Calculated properties

Compound, Functional, Remark, Result
melt-quenched amorphous Si₀.₈₉Zr₀.₁₁O₁.₄₅N₀.₃₆, r²SCAN+rVV10, a learned potential made the glass, ρ 2.797 g cm⁻³; Young's modulus 96.8 GPa; ⟨CN_cation⟩ 4.14; average bond distance 1.712 Å; formation energy E_f -2.57 eV per atom
melt-quenched amorphous H₄₂B₂₅N₂₅C₈ (ρ = 2.007 g/cm³), r²SCAN with HSE06's shift, a learned potential made the glass; this method failed a lab check: refractive index, refractive index at 633 nm 1.986
melt-quenched amorphous Sb₄₁Te₃₁Se₂₃S₅ (at.%), r²SCAN with HSE06's shift, "a learned potential made the glass; this method failed a lab check: Tauc gap, between like materials", calculated Tauc-plot optical bandgap 0.984 eV
melt-quenched amorphous Ge₁₁.₅Sb₂₄Se₂₃.₂S₄₁.₃ (at.%), a learned potential, -, ρ 3.955 g cm⁻³; atomic number density 34.44 atoms/nm³
amorphous Sb32Ag5Se63, r²SCAN+rVV10, a learned potential made the glass, ρ 5.289 g cm⁻³; Young's modulus 21.6 GPa; average bond distance 2.643 Å; formation energy E_f -0.134 eV per atom
amorphous Ge11Se60S29, r²SCAN with HSE06's shift, a learned potential made the glass, refractive index at 1550 nm 2.360
amorphous Si50K30P14Ge6 oxide, r2SCAN, a learned potential made the glass, low-frequency dielectric constant 5.33
melt-quenched amorphous Si₁₅As₂₁Te₆₄ (at.%), r²SCAN with HSE06's shift, a learned potential made the glass, refractive index at 1550 nm 3.552
amorphous As24Ge21.5S54.5, r²SCAN+D3, a learned potential made the glass, calculated bandgap energy with band tails omitted 2.02 eV
melt-quenched amorphous Ge₁₆Sb₃₄S₅₀ (at.%), r²SCAN with HSE06's shift, a learned potential made the glass, refractive index at 1550 nm 3.094
melt-quenched amorphous (HfO₂)₀.₆₀₁(La₂O₃)₀.₂₇₃(Al₂O₃)₀.₁₂₆, r2SCAN, a learned potential made the glass, low-frequency dielectric constant 19.5
melt-quenched amorphous (SiO₂)₀.₅₄(Y₂O₃)₀.₂₆₃(Al₂O₃)₀.₁₉₇, r2SCAN, a learned potential made the glass, calculated electronic band gap taking tail states into account 4.43 eV
melt-quenched amorphous Ge₁₃Sb₃₀Se₅₇ (at.%), r²SCAN with HSE06's shift, a learned potential made the glass, refractive index at 1550 nm 3.224
melt-quenched amorphous (TiO₂)₀.₈₂₄(Bi₂O₃)₀.₁₁₂(La₂O₃)₀.₀₆₅, r²SCAN+rVV10, a learned potential made the glass, ρ 5.458 g cm⁻³; Young's modulus 99.3 GPa; ⟨CN_cation⟩ 5.97; average bond distance 2.111 Å; formation energy E_f -3.07 eV per atom
melt-quenched amorphous Ga₁₅Ge₂₉Se₅₆ (at.%), a learned potential, -, ρ 4.651 g cm⁻³; atomic number density 36.98 atoms/nm³; mean number of nearest neighbours per atom 3.047
melt-quenched amorphous B₃₅N₃₅H₃₀ (ρ = 2.895 g/cm³), r2SCAN, a learned potential made the glass, low-frequency dielectric constant 7.92
amorphous Ge27Te38Se35, r2SCAN, a learned potential made the glass, low-frequency dielectric constant 16.9
melt-quenched amorphous Ge₁₈S₈₂ (at.%), a learned potential, -, ρ 2.266 g cm⁻³; atomic number density 34.67 atoms/nm³; mean number of nearest neighbours per atom 2.366
amorphous Ge47Sb23Se30, r²SCAN+rVV10, a learned potential made the glass, ρ 5.271 g cm⁻³; Young's modulus 40.2 GPa; mean number of nearest neighbours 3.22; average bond distance 2.572 Å; formation energy E_f 0.00260 eV per atom
melt-quenched amorphous (SiO₂)₀.₇₀₁(K₂O)₀.₁₉₅(B₂O₃)₀.₁₀₄, r²SCAN+rVV10, a learned potential made the glass, average bond distance 2.130 Å; formation energy E_f -2.76 eV per atom
melt-quenched amorphous (SiO₂)₀.₆₉₇(La₂O₃)₀.₀₉₆(TiO₂)₀.₁₈(Y₂O₃)₀.₀₂₈, r²SCAN with HSE06's shift, a learned potential made the glass, calculated Tauc-plot optical bandgap 4.45 eV; refractive index at 633 nm 1.742
a-Co₅₀Fe₂₆Hf₉B₁₅ (at.%), r2SCAN, a learned potential made the glass, ρ 9.130 g cm⁻³; mean number of nearest neighbours 12.1; average bond distance 2.515 Å; formation energy E_f -0.0365 eV per atom
amorphous Ge16S50Te34, r2SCAN, a learned potential made the glass, low-frequency dielectric constant 13.3
melt-quenched amorphous Ge₂₅Sb₁₅Se₆₀ (at.%), r²SCAN with HSE06's shift, "a learned potential made the glass; this method failed a lab check: Tauc gap, between like materials", calculated Tauc-plot optical bandgap 1.42 eV